Calculated properties

crystal  system  functional  remark  reactant-complex free energy at 25 °C, referenced to the free reactants [kJ mol⁻¹]  Gibbs free energy of the first transition state (Si-O bond formation and 2 H transfers) relative to the separated reactants at 25 °C [kJ mol⁻¹]  Gibbs free energy of the intermediate (adduct) relative to the separated reactants at 25 °C [kJ mol⁻¹]  G_rel(TS2) at 25 °C (Si–C bond rupture and H transfer, separated reactants = 0) [kJ mol⁻¹]  Gibbs free energy change from the separated reactants to the product complex at 25 °C [kJ mol⁻¹]
the aqueous cleavage of the Si-C bond of Si(OH)F2-CH3 (a cluster model of a low-k organosilicate) by OH⁻ with N(CH3)4⁺  3 further explicit waters, etchant at 1 mol/L, its parts already together, associative path  LC-ωPBE-D3(BJ)/SMD//B3LYP-D4  this method missed its lab check  -28.1  38.8  -26.8  116.8  -130.3